Computed values

Formula & Symmetry & Functional & Result \\
\hline
Cs$_{3}$As$_{2}$Cl$_{9}$ & No. 164 & r²SCAN+rVV10 & atomic volume 29.5 Å^3/atom \\
V$_{2}$BrCl$_{3}$ & No. 59 & r²SCAN+rVV10 & magnetization M 0.00 μB/atom \\
HgMnF6 & R-3 & r²SCAN+U & atomic volume 13.3 Å^3/atom \\
CaY$_{2}$ZrO$_{6}$ & No. 146 & a learned potential, on a structure that the potential relaxed and DFT didn't & MLIP-relaxed volume (no DFT relaxation) 13.87 Å^3/atom; ΔE$_{f}$ with both energy and relaxation from an ML potential instead of DFT -3.792 eV/atom; MLP-predicted formation energy with respect to competing phases for a structure relaxed by the MLP only, without DFT 37 meV per atom \\